At the AM05 level, a neutral ruthenium antisite on the copper site (next to 2 Cu and 6 Ru) in rhombohedral Ru3Cu3Al2 in R-3m (supercell size: 32 atoms, reference: pure elements) (remark: doubtful: it includes the strain energy of another functional's geometry) shows a formation energy of 0.65 eV.
At the r2SCAN+D4 level, a neutral Li vacancy (site 3 of 5) in Li5PCl2 in P2/m (32-atom cell, from the pure elements) (remark: doubtful: it includes the strain energy of another functional's geometry) shows a formation energy of 1.98 eV.
At the DFT-PBEsol level, a neutral cadmium antisite on the zinc site (site 2 of 4) in monoclinic CdZn4Se5 in Cm (supercell size: 30 atoms, reference: pure elements) shows a formation energy of 0.28 eV.
According to PET-MAD-S 1.6 (machine-learned potential), a neutral Te vacancy (site 2 of 3) in MgZn5S3Te3 in Pm (24-atom cell, from the pure elements) has a formation energy of 3.27 eV.
At the MACE-MPA-0+D3(BJ) (machine-learned potential) level, a neutral Si vacancy in CSi2O6 in C2 (36-atom cell, from the pure elements) shows a formation energy of 14.37 eV.
According to DFT-PBE, the neutral tantalum vacancy (site 2 of 2) in orthorhombic TiWTa4Al18 in Cmmm (supercell size: 48 atoms, reference: pure elements) (remark: doubtful: it includes the strain energy of another functional's geometry) has a formation energy of 1.49 eV.
According to DFT-PBEsol, the neutral aluminum vacancy (site 3 of 3) in monoclinic GaAl3O6 in Cm (supercell size: 30 atoms, reference: pure elements) has a formation energy of 12.76 eV.
At the PBE+D3(BJ) level, a neutral S-on-Mo antisite in WMoS2Se2 in P-6m2 (24-atom cell, from the pure elements) shows a formation energy of 5.03 eV.
At the MACE-MPA-0 (machine-learned potential) level, neutral hydrogen in an interstitial position in monoclinic GeSiO4 in Pc (supercell size: 24 atoms, reference: pure elements) shows a formation energy of 0.75 eV.
At the DFT-PBEsol level, a neutral B interstitial in B2NP in R3m (28-atom cell, from the pure elements) shows a formation energy of 1.91 eV.
According to PET-OMat-S (machine-learned potential), a neutral selenium interstitial in trigonal TiSSe in P3m1 (supercell size: 27 atoms, reference: pure elements) (remark: doubtful: it includes the strain energy of another functional's geometry) has a formation energy of 2.81 eV.
According to MACE-MPA-0 (machine-learned potential), neutral copper in an interstitial position in trigonal CaSbAsO6 in P312 (supercell size: 27 atoms, reference: pure elements) has a formation energy of 2.29 eV.
According to PET-MAD-S 1.6 (machine-learned potential), a neutral ruthenium antisite on the titanium site in tetragonal Ti2TaRu3 in P4/mmm (supercell size: 24 atoms, reference: pure elements) has a formation energy of 2.37 eV.
At the DFT-PBE level, a neutral Na vacancy (site 1 of 2) in Na2Cd3S4 in P-43m (36-atom cell, from the pure elements) (remark: doubtful: it includes the strain energy of another functional's geometry) shows a formation energy of 1.89 eV.
At the DFT (LDA) level, the neutral selenium vacancy (next to 3 Sb) in rhombohedral GeBiSbSe4 in R3m (supercell size: 28 atoms, reference: pure elements) shows a formation energy of 1.61 eV.
At the DFT-r2SCAN level, a neutral Se-on-Sn antisite (site 4 of 4) in Sn4GeSeTe4 in Cm (30-atom cell, from the pure elements) (remark: doubtful: it includes the strain energy of another functional's geometry) shows a formation energy of 1.18 eV.
At the vdW-DF-C09 level, a neutral Si vacancy (site 5 of 5) in Ge3Si5 in Pmm2 (32-atom cell, Ge-rich) (remark: doubtful: it includes the strain energy of another functional's geometry) shows a formation energy of 3.00 eV.
At the r2SCAN+rVV10 level, the neutral tellurium vacancy (site 2 of 4) in monoclinic WSeTe in Cm (supercell size: 24 atoms, reference: pure elements) (remark: doubtful: it includes the strain energy of another functional's geometry) shows a formation energy of 3.33 eV.
According to DFT-PBE, the neutral tantalum vacancy (next to 4 C and 2 N) in orthorhombic TaNbCN in Pmm2 (supercell size: 32 atoms, reference: pure elements) has a formation energy of 4.23 eV.
According to DFT-PBEsol, the neutral lead vacancy in rhombohedral Pb2SSe in R-3m (supercell size: 28 atoms, reference: pure elements) has a formation energy of 2.26 eV.
At the r2SCAN+rVV10 level, the neutral zirconium vacancy in A15 Zr3Sn (Zr-rich environment, 32 atoms per supercell) (remark: doubtful: it includes the strain energy of another functional's geometry) shows a formation energy of 1.59 eV.
According to DFT-PBE, a neutral sulfur antisite on the tellurium site (site 1 of 3) in a sheet of Sb4S3Te3 (supercell size: 20 atoms, reference: pure elements) has a formation energy of -0.38 eV.
According to DFT-PBE, the neutral oxygen vacancy (3-fold site) in monoclinic ZrO2 (Zr-rich environment, 24 atoms per supercell) (remark: doubtful: it includes the strain energy of another functional's geometry) has a formation energy of 0.89 eV.
At the PET-OMat-S (machine-learned potential) level, a neutral Ga-on-As antisite in GaAs in I-4m2 (under -2% of biaxial strain in the (001) plane, 32-atom cell, As-rich) shows a formation energy of 2.52 eV.